Simulation summary

Formula	Symmetry	Case	Method	Remark	Result
cubic Ca3AsCl3	Pm-3m	carbon-for-arsenic substitution, at the allowed chemical potentials that minimize its formation energy	r2SCAN+rVV10 with HSE06 band edges	-	formation energy at the VBM for charge state +1 1.33 eV; formation energy at the VBM for charge state 0 1.61 eV; formation energy at the VBM for charge state -1 2.73 eV
Mg4Te3S	Pmn21	N on S's site, in the growth that favours it most	r2SCAN+rVV10 with HSE06 band edges	further charges may be stable	formation energy at the VBM for charge state 0 1.61 eV; formation energy at the VBM for charge state -1 2.38 eV
rhombohedral BiSb3Te6	R-3m	antimony-on-bismuth antisite, at the allowed chemical potentials that minimize its formation energy	r2SCAN+rVV10 with HSE06 band edges	-	formation energy at the VBM for charge state 0 -0.06 eV
orthorhombic CsNaTiO3	Cmcm	sodium vacancy defect, at the allowed chemical potentials that minimize its formation energy	r2SCAN with HSE06 band edges	further charges may be stable	formation energy at the VBM for charge state +1 1.75 eV; formation energy at the VBM for charge state 0 1.64 eV; formation energy at the VBM for charge state -1 2.79 eV
monoclinic Cu2HgSnSe3S	Cm	antimony-for-tin substitution, at the allowed chemical potentials that minimize its formation energy	r2SCAN with HSE06 band edges	further charges may be stable	formation energy at the VBM for charge state +1 0.26 eV
ZnInGaO4	R3m	Pb on Zn's site, in the growth that favours it most	r2SCAN with HSE06 band edges	further charges may be stable	formation energy at the VBM for charge state +2 -2.42 eV; formation energy at the VBM for charge state 0 1.68 eV
monoclinic aluminium niobate	-	aluminum vacancy defect, at the allowed chemical potentials that minimize its formation energy	r2SCAN with HSE06 band edges	further charges may be stable	formation energy at the VBM for charge state +1 4.82 eV; formation energy at the VBM for charge state 0 6.01 eV; formation energy at the VBM for charge state -1 7.57 eV; formation energy at the VBM for charge state -2 9.23 eV; formation energy at the VBM for charge state -3 11.54 eV
rhombohedral CaCN2 (calcium cyanamide)	R-3m	lithium interstitial defect, at the allowed chemical potentials that minimize its formation energy	r2SCAN with HSE06 band edges	further charges may be stable	formation energy at the VBM for charge state +1 -2.33 eV
monoclinic BiGaIr2S6	P2_1/m	iridium-on-gallium antisite, at the allowed chemical potentials that minimize its formation energy	r2SCAN with HSE06 band edges	further charges may be stable	formation energy at the VBM for charge state +1 1.49 eV; formation energy at the VBM for charge state 0 1.87 eV; formation energy at the VBM for charge state -1 3.35 eV; formation energy at the VBM for charge state -2 4.40 eV; formation energy at the VBM for charge state -3 5.73 eV; formation energy at the VBM for charge state -4 7.21 eV
monoclinic Al7BN8	Cm	aluminum-on-boron antisite, at the allowed chemical potentials that minimize its formation energy	r2SCAN with HSE06 band edges	further charges may be stable; Its formation energy is below zero at every Fermi level, so either the crystal takes up this defect in bulk, or a competing phase that would limit it isn't listed	formation energy at the VBM for charge state 0 -2.35 eV
hexagonal WS2 (tungsten disulphide)	P-6m2	tantalum-for-tungsten substitution, Wyckoff position 1a at (0, 0, 0), chemical potentials most favourable to the defect	r2SCAN+rVV10 with HSE06 band edges	further charges may be stable	formation energy at the VBM for charge state 0 0.21 eV; formation energy at the VBM for charge state -1 0.33 eV
tetragonal rutile stannic oxide	-	silicon-for-tin substitution, at the allowed chemical potentials that minimize its formation energy	r2SCAN with HSE06 band edges	-	formation energy at the VBM for charge state +2 1.30 eV; formation energy at the VBM for charge state 0 1.72 eV
monoclinic Sn5(BF4)F9	P2_1/c	oxygen-for-fluorine substitution, site 4e, (x, y, z) = (0.36, 0.64, 0.61), μ limit with the lowest defect E_form	r2SCAN+rVV10 with HSE06 band edges	-	formation energy at the VBM for charge state +1 -1.10 eV; formation energy at the VBM for charge state 0 1.41 eV; formation energy at the VBM for charge state -1 2.65 eV
tetragonal ZnBr2 (zinc dibromide)	I4_1/acd	indium-for-zinc substitution, at the allowed chemical potentials that minimize its formation energy	r2SCAN+rVV10 with HSE06 band edges	-	formation energy at the VBM for charge state +1 -1.67 eV; formation energy at the VBM for charge state 0 1.14 eV; formation energy at the VBM for charge state -1 4.30 eV
monoclinic YSc5N6	C2/m	magnesium-for-scandium substitution, Wyckoff position 4g (0, 0.33, 0), chemical potential limit giving the lowest defect formation energy	r2SCAN with HSE06 band edges	-	formation energy at the VBM for charge state 0 1.22 eV; formation energy at the VBM for charge state -1 1.23 eV
monoclinic AlTaO4 (aluminium tantalate)	C2/m	hydrogen interstitial defect, at the allowed chemical potentials that minimize its formation energy	r2SCAN with HSE06 band edges	-	formation energy at the VBM for charge state +1 -2.41 eV; formation energy at the VBM for charge state -1 6.36 eV